Simulation summary

Tl5BrF4 [C2/m, No. 12] was studied in r2SCAN+rVV10, where its E_f equals -1.64 eV per atom.

Within r2SCAN, YMg4Pd [Pmma] is found to have an interband part of Im ε(ω) at a photon energy of 0.5 eV of 82, an interband part of Im ε(ω) at a photon energy of 0.75 eV of 57, an interband part of Im ε(ω) at a photon energy of 1 eV of 37, an interband part of Im ε(ω) at a photon energy of 1.25 eV of 30, an interband part of Im ε(ω) at a photon energy of 1.5 eV of 26 and an interband part of Im ε(ω) at a photon energy of 2 eV of 18.